formula; symmetry; case; functional; remark; result
GeMg2S4; I-42m, tetragonal; -; r²SCAN; -; "u_rms of Mg along c at 298 K 0.140 Å; root mean square atomic displacement (Mg, ⊥ c, 298 K) 0.114 Å; u_rms of Ge along c at 298 K 0.103 Å; root mean square atomic displacement (Ge, ⊥ c, 298 K) 0.107 Å; u_rms of S along c at 298 K 0.132 Å; root mean square atomic displacement (S, ⊥ c, 298 K) 0.114 Å"
Ba2O8SrV2; R3m, rhombohedral; -; HSE; -; "ε_inf 3.53; refractive index n 1.88; optical birefringence 0.009; R (below E_g) 0.093; clamped-ion polarisability 21.7 Å³ per formula unit"
Ba2CdAs2; Cmc21; holes; r2SCAN + spin-orbit coupling; The undoped crystal's own electrons and holes change the coefficient by 10 μV/K or more up to 10¹⁸ per cm³ at 900 K, and the second set's often at heavier doping and lower temperature too. Those values hang on the gap, and on giving electrons and holes the same relaxation time. r2SCAN usually makes a gap too narrow. HSE06 gives these bands a gap of 1.03 eV; "Seebeck coefficient at 600 K and a carrier concentration of 1e+18 cm⁻³ 537 μV K⁻¹; Seebeck coefficient at 600 K and a carrier concentration of 1e+19 cm⁻³ 344 μV K⁻¹; Seebeck coefficient at 600 K and a carrier concentration of 1e+20 cm⁻³ 178 μV K⁻¹; Seebeck coefficient at 600 K and a carrier concentration of 1e+21 cm⁻³ 72 μV K⁻¹"
ilmenite-type GeMnO3; -; -; r2SCAN+U; -; "single-axis rms displacement u_rms (Mn, 298 K) 0.077 Å; single-axis rms displacement u_rms (Ge, 298 K) 0.059 Å; single-axis rms displacement u_rms (O, 298 K) 0.072 Å"